Computed values

r2SCAN+rVV10 run on Sb2Se2Te (R3m), Ga substituting for Sb (next to 6 Se), 1 in 14 finished: substitution energy = -0.32 eV
HSE06 run on hexagonal SnGe (P-6m2), neutral Cu interstitial defect (Cu_i), 36-atom cell, Ge-rich (remark: doubtful: it includes the strain energy of another functional's geometry) finished: defect formation energy = 1.22 eV
r2SCAN-L run on Sr2Au3Al6 (P31m), La substituting for Sr, 1 in 6 finished: density of states within about 0.4 eV of the Fermi level = 0.420 states/eV per atom
r2SCAN run on Pt5NiGe4 (Amm2), neutral Pt vacancy (site 3 of 3), 30-atom cell finished: mean outward shift of the defect site's first shell of neighbours = -0.065 Å, largest shift of a host atom = 0.251 Å
HISS run on Ag8Al (I4/mmm), (001) surface, 6.1 Å film (remark: doubtful: it includes the strain energy of another functional's geometry) finished: surface energy = 0.93 J/m2
LDA run on tetragonal LaPb (I41/amd), (001) face, 5.5 Å film (remark: doubtful: it includes the strain energy of another functional's geometry) finished: surface energy = 0.68 J/m2
PBEsol run on rhombohedral Ce2SeF4 (R-3m), (10-11) face, 3.5 Å film finished: work function = 4.67 eV
r2SCAN+rVV10 run on Mg5Sn2 (Ibam), (010) surface, 14.1 Å film (remark: doubtful) finished: density of states within about 0.2 eV of the Fermi level = 0.425 states/eV per atom
PET-OMat-S (machine-learned potential) run on tetragonal Mn2Al (I4/mmm) finished: bulk modulus = 204 GPa
r2SCAN run on tetragonal Sr2MgIn7 (P-4m2), Zn-on-In substitution (Zn_In) (site 2 of 5), 1 in 28 finished: lattice constant a = 4.764 Å, lattice constant c = 12.42 Å, mean distance from the doped site to its 4 nearest neighbours = 2.803 Å, change in volume per atom = -1.526 %
LDA run on tetragonal Cd7S5Se2 (I-4m2), neutral vacant Cd site (Vac_Cd) (site 1 of 4), 28-atom cell, from the pure elements (remark: doubtful: it includes the strain energy of another functional's geometry) finished: defect formation energy = 3.93 eV
PBEsol run on tetragonal IrCu8 (I4/mmm), neutral Ir on the Cu site (Ir_Cu) (next to 11 Cu and 1 Ir), 27-atom cell finished: density of states within about 0.4 eV of the Fermi level = 0.569 states/eV per atom
HSE06 run on trigonal Pb2GeBr6 (P-31m), 2D slab, 2 layers finished: computed smallest direct gap = 3.241 eV, hole mass (harmonic mean over directions) = 2.610 m_e
PET-OMat-S+D3(BJ) (machine-learned potential) run on orthorhombic NaLiAg4Cl6 (Cmmm) finished: bulk modulus = 43 GPa
HSE06 run on tetragonal Ge3Si (I-42d), (110) face, 7.9 Å film, hydrogen-capped finished: ionization energy = 4.82 eV
r2SCAN run on tetragonal Ca2Ag3Ga4Al (P-4m2) finished: lattice constant a = 4.142 Å, lattice constant c = 11.76 Å
PBEsol run on rhombohedral SrCaSSe (R3m), neutral S on the Se site (S_Se), 28-atom cell finished: computed widest gap near the Fermi level = 2.055 eV, computed gap between filled and empty levels = 2.055 eV
r2SCAN run on tetragonal BaCaLa (P4/nmm), (100) face, 7.8 Å film finished: surface energy = 0.54 J/m2
BEEF-vdW run on rhombohedral Ti8PbSi3N4 (R-3m) (remark: doubtful: it includes the strain energy of another functional's geometry) finished: energy of formation = -0.96 eV/atom
PBEsol run on trigonal Pt2Si (P31m), Ta-on-Pt substitution (Ta_Pt) (4-fold site), 1 in 18 finished: density of states within about 0.4 eV of the Fermi level = 0.328 states/eV per atom
PBEsol+DMFT run on cubic TaMnCo2 (Fm-3m), (110) face, 8.3 Å film finished: largest lasting moment of a d shell in the paramagnet = 3.753 μB, largest instantaneous moment of a d shell = 3.873 μB
PBEsol+SOC run on monoclinic Mn5Fe2 (C2/c), (001) face, 6.2 Å film (remark: doubtful) finished: density of states within about 0.2 eV of the Fermi level = 1.309 states/eV per atom, largest spin moment on one atom = 3.035 μB, largest orbital moment on one atom, in size = 0.055 μB
r2SCAN run on monoclinic Rb2SrSn2Se4 (C2/m), I-on-Se substitution (I_Se) (7-fold site), 1 in 12 finished: lattice constant a = 18.27 Å, lattice constant b = 4.262 Å, lattice constant c = 8.890 Å, mean distance from the doped site to its nearest neighbour = 3.419 Å, change in volume per atom = 3.788 %
r2SCAN run on trigonal AuAg4In (P3m1) finished: energy of formation = 0.01 eV/atom